HSE06 gives KNaFeO3 (C2/c, monoclinic) a calculated band-gap energy of 2.4 eV.